Simulation summary

crystal	symmetry	case	theory	remark	formation energy [eV per atom]
monoclinic PdNb<sub>2</sub>S<sub>6</sub>	C2/m, #12	-	DFT-LDA	doubtful: it includes the strain energy of another functional's geometry	-0.96
monoclinic HfSnS<sub>4</sub>	C2/m, #12	2D slab, layer number N = 1	DFT (PBEsol)	doubtful: it includes the strain energy of another functional's geometry	-0.96
tetragonal Ag<sub>2</sub>AlGaTe<sub>4</sub>	I-4, #82	-	DFT (PBEsol)	-	-0.26
monoclinic Hf<sub>3</sub>ZrN<sub>4</sub>Cl<sub>4</sub>	Cm, #8	-	SevenNet-l3i5+D3(BJ) (machine-learned potential)	-	-1.99